When RbSr3AsSe2 (space group P4/mmm) is calculated with vdW-DF-cx, the B0 is 34 GPa.
When W₃MoS₈ (space group #44) (uniaxially strained by -4.5% along [100], zero transverse strain) is calculated with PBE+D3(BJ), the average nearest-neighbor distance ⟨dNN⟩ is 2.381 Å, the shortest bond length from W to its first coordination sphere is 2.382 Å and the maximum distance from W to its first-shell neighbors is 2.412 Å.
We ran PET-OMat-S (machine-learned potential) on Fe₂PtNi₅ (space group #47) and found that its volume is 11.7 Å³/atom.
We ran LDA on Sb₂Te₃ (antimony telluride) (space group #62) (+2% (100) biaxial strain) (remark: doubtful) and found that its directional harmonic mean hole mass ⟨1/mh*⟩⁻¹ is 0.267 m_0. Experiment gives unstrained Sb2Te3 (R-3m) a hole mass of 0.34 m_e (300 K).